Computed values

An O atom (bonded to 1 In and 2 Ga; 3.82 Å from the defect) at interstitial H (charge +1; as a hydroxyl; nearest metals Ga at 2.3 Å, Zn at 2.5 Å, In at 2.6 Å, Ga at 2.8 Å and Zn at 3.4 Å) in low-density a-InGaZnO₄ (ρ = 5.24 g/cm³) was studied in LAK on r2SCAN geometries (remark: such values missed their lab check; a learned potential made the glass; includes a lasting rearrangement of the glass), where its oxygen-17 quadrupolar coupling C_Q equals 5.30 MHz.